## intermetallic CoNiAgIr in Pmm2, +1% uniaxial strain along [010], other dimensions held
HSE06 hybrid DFT results
computed band gap: 0.00 eV

## RbMg₄Sb₃ (rubidium magnesium antimonide) in P4/mmm, at 8 GPa
HSE06 hybrid DFT results
computed band gap: 0.70 eV

## intermetallic CaLa₂Cu in R-3m
HSE06 hybrid DFT results
computed band gap: 0.00 eV

## AuBr₃ (gold(III) bromide) in P-1, at 3 GPa
vdW-DF3-opt1 results
computed band gap: 0.39 eV

## Hg3ZnS3Te in Pm, on the lattice of Cd3ZnS3Te
rMS-RPBEl results
computed band gap: 0.00 eV

## fluorite-type platinum dialuminide
r2SCAN-L results
computed band gap: 0.00 eV
expt.: band gap = 0 eV (a metal, no gap)

## Y5Pb2O12 in C2/m, on the lattice of Y5Ge2O12
DFT (PBEsol) results
computed band gap: 0.00 eV

## C5 Si3 Ti1 W1 in P3m1, -2.4% uniaxial strain along [11-20]
HSE06 hybrid DFT results
computed band gap: 0.00 eV